At the the study of adsorption in HSE06+D4 (starting from r2SCAN's structures) level, a (100)-oriented surface of MgMo₉Zn₇Al₁₈Ge [P1, no. 1] shows a HSE06-D4 Ead of N of -1.36 eV. According to the study of adsorption in HSE06+D4 (starting from r2SCAN's structures), the (100) surface of Ni10Cu2Zn4N3 [I4/mmm] has a HSE06-D4 Ead of N of -0.78 eV, a HSE06-D4 Ead of O of 0.38 eV and an E_ads(N) − E_ads(O) (HSE06+D4) of -1.16 eV. At the the study of adsorption in HSE06+D4 (starting from r2SCAN's structures) level, a (101)-oriented surface of Zr₄GaSi₇ [Imm2, no. 44] shows a HSE06-D4 Ead of N of -1.29 eV. According to the study of adsorption in HSE06+D4 (starting from r2SCAN's structures), a (100)-oriented surface of Nb₄C₂N [I4/mmm, no. 139] has a HSE06-D4 Ead of N of -3.11 eV.